Compound & Symmetry & Functional & Result \\
\hline
As$_2$Li$_4$O$_7$ & P$\bar{1}$, No. 2 & DFT (r2SCAN) & electron Frohlich coupling 2.07; electron polaron binding 168 meV; electron polaron mass 0.93 m_e; hole Frohlich coupling 6.67; mean longitudinal polar phonon 79 meV \\
AsBa & P$\bar{6}$2m, No. 189 & r²SCAN+rVV10 and r²SCAN & electron Frohlich coupling 0.961; electron polaron binding 18 meV; electron polaron mass 0.35 m_e; hole Frohlich coupling 1.47; hole polaron binding 28 meV; hole polaron mass 1.1 m_e \\
xenotime O$_4$PY & I4$_1$/amd, No. 141 & DFT (r2SCAN) & electron Frohlich coupling 3.75; electron polaron binding 283 meV; electron polaron mass 3.9 m_e; hole Frohlich coupling 5.40; hole polaron binding 424 meV; mean longitudinal polar phonon 71 meV \\
BaO$_6$TeTi & P312, No. 149 & DFT (r2SCAN) & electron Frohlich coupling 3.22; electron polaron binding 187 meV; electron polaron mass 1.9 m_e; mean longitudinal polar phonon 58 meV \\